Within DFT (LDA), the point defect Cl_{S} in ZnCu2AsS4 [I-42m] (1 out of 16) (remark: doubtful: it includes the strain energy of another functional's geometry) is found to have a substitution energy of -0.80 eV.

The point defect Ta_{Mo} (site 1 of 2) in Mo2AlLiO8 [P-1] (1 out of 8) was studied in hybrid DFT (HSE06), where its substitution energy equals -0.46 eV.

The point defect Hf_{Ti} in W6Ti [R-3m] (1 out of 4) was studied in r2SCAN+SOC (remark: doubtful: it includes the strain energy of another functional's geometry), where its substitution energy equals 0.56 eV.

The point defect Pb_{Al} (site 4 of 4) in Al3P2As [P-4m2] (1 out of 24) was studied in hybrid DFT (HSE06), where its substitution energy equals 2.59 eV.

The point defect Y_{Sn} in alpha-PbO2-type SnO2 [Pbcn] (1 out of 8) was studied in r2SCAN+D3(BJ), where its substitution energy equals -2.42 eV.

Within DFT-PBEsol, the point defect P_{S} in Zn2HgMgS4 [I-42m] (1 out of 16) is found to have a substitution energy of 2.28 eV.

Sn substituting for Cr (site 1 of 2) in MnCr2TiSe6 [R3] (1 in 6) was studied in DFT-PBEsol, where its substitution energy equals 0.99 eV.

The point defect F_{O} (next to 4 Sn) in a sheet of CuSn3O4 (1 out of 16) was studied in SevenNet-l3i5 (machine-learned potential), where its substitution energy equals -0.84 eV.